Simulation summary

the reaction AlI3* → AlI2* + I* on Al-terminated Al3Ta(110) precovered with 17.9 Ta per nm², 1.4 nm² cell; optB88-vdW//rev-vdW-DF2 (remark: the same calculation in rev-vdW-DF2 missed its lab check on clean surfaces' barriers; an adsorbed state may be short-lived; it may split as it lands; further bonds break past the saddle); activation barrier from the adsorbed reactant 0.03 eV
reaction Hf(MeCp)(CH3)* → Hf(CH3)* + (MeCp)* on Hf/N-terminated HfN(100); r2SCAN+rVV10//rev-vdW-DF2 (remark: the same calculation in rev-vdW-DF2 missed its lab check; DFT didn't follow the whole path); activation barrier from the adsorbed reactant 1.73 eV